{"compound": "a free-standing (001) film of 5 cation layers cut from tetragonal (P42/nmc) HfO2", "system": "indexed on a 3.6 × 3.6 × 5.2 Å cell, bare", "method": "r2SCAN+rVV10", "remark": "not checked against measurements; it may have no barrier to the lower form; only metastable", "mean effective coordination number CN_eff for cation plane 1 from the top surface and its counterpart from the bottom surface": 4.6, "mean effective coordination number CN_eff for cation plane 2 from the top surface and its counterpart from the bottom surface": 5.8, "mean effective coordination number CN_eff for cation plane 3 from the top surface and its counterpart from the bottom surface": 6.1}
{"compound": "a free-standing (0001) film of 2 cation layers cut from wurtzite (P63mc) GaN", "system": "bare, faces named by its polarization as cut", "method": "r2SCAN+rVV10", "remark": "not checked against measurements; the film left that phase as it relaxed, and what it became depends on the search", "ECN of cation layer 1 from the P+ surface": 3.0, "ECN of cation layer 2 from the P+ surface": 3.0}
{"compound": "a free-standing (100) film of 6 cation layers cut from brookite (Pbca) TiO2", "system": "indexed on a 9.2 × 5.4 × 5.1 Å cell, at +2% biaxial strain, bare", "method": "r2SCAN+rVV10", "remark": "not checked against measurements", "mean effective coordination number CN_eff for cation plane 1 from the top surface and its counterpart from the bottom surface": 4.3, "mean effective coordination number CN_eff for cation plane 2 from the top surface and its counterpart from the bottom surface": 5.9, "mean effective coordination number CN_eff for cation plane 3 from the top surface and its counterpart from the bottom surface": 5.8}
{"compound": "unsupported (101) nanosheet comprising 8 cationic layers of orthorhombic Pca21-ZrO₂", "system": "polar c axis, 3 O replaced with F (2 F per O) on each face of a 37 Å² surface cell", "method": "r2SCAN+rVV10", "remark": "not checked against measurements; it may have no barrier to the lower form; only metastable", "ECN of cation layer 1 from the P+ surface": 5.6, "ECN of cation layer 2 from the P+ surface": 7.3, "ECN of cation layer 3 from the P+ surface": 6.6, "ECN of cation layer 4 from the P+ surface": 6.3, "ECN of cation layer 5 from the P+ surface": 6.4, "ECN of cation layer 6 from the P+ surface": 6.9}
{"compound": "unsupported (011) nanosheet comprising 8 cationic layers of orthorhombic Pca21-Hf₀.₅Zr₀.₅O₂", "system": "polarization along c, alternating Hf and Zr planes, 1 Cl⁻ adsorbed on the positive surface and as many H⁺ on the negative surface per 37 Å² cell", "method": "r2SCAN+rVV10", "remark": "not checked against measurements", "ECN of cation layer 1 from the P+ surface": 5.5, "ECN of cation layer 2 from the P+ surface": 6.5, "ECN of cation layer 3 from the P+ surface": 6.8, "ECN of cation layer 4 from the P+ surface": 6.7, "ECN of cation layer 5 from the P+ surface": 6.7, "ECN of cation layer 6 from the P+ surface": 6.7}
{"compound": "a free-standing (110) film of 16 cation layers cut from zinc blende (F-43m) AlN", "system": "indexed on a 4.4 × 4.4 × 4.4 Å cell, bare", "method": "r2SCAN+rVV10", "remark": "not checked against measurements", "mean effective coordination number CN_eff for cation plane 1 from the top surface and its counterpart from the bottom surface": 3.0, "mean effective coordination number CN_eff for cation plane 2 from the top surface and its counterpart from the bottom surface": 4.0, "mean effective coordination number CN_eff for cation plane 3 from the top surface and its counterpart from the bottom surface": 4.0, "mean effective coordination number CN_eff for cation plane 4 from the top surface and its counterpart from the bottom surface": 4.0, "mean effective coordination number CN_eff for cation plane 5 from the top surface and its counterpart from the bottom surface": 4.0, "mean effective coordination number CN_eff for cation plane 6 from the top surface and its counterpart from the bottom surface": 4.0}
{"compound": "a free-standing (010) film of 10 cation layers cut from β (C2/m) Ga2O3", "system": "indexed on a 12.2 × 3.0 × 5.8 Å cell, with 7 H2O taken up on each face per 69 Å² cell", "method": "r2SCAN+rVV10", "remark": "not checked against measurements", "mean effective coordination number CN_eff for cation plane 1 from the top surface and its counterpart from the bottom surface": 4.9, "mean effective coordination number CN_eff for cation plane 2 from the top surface and its counterpart from the bottom surface": 4.9, "mean effective coordination number CN_eff for cation plane 3 from the top surface and its counterpart from the bottom surface": 4.9, "mean effective coordination number CN_eff for cation plane 4 from the top surface and its counterpart from the bottom surface": 4.9, "mean effective coordination number CN_eff for cation plane 5 from the top surface and its counterpart from the bottom surface": 4.9}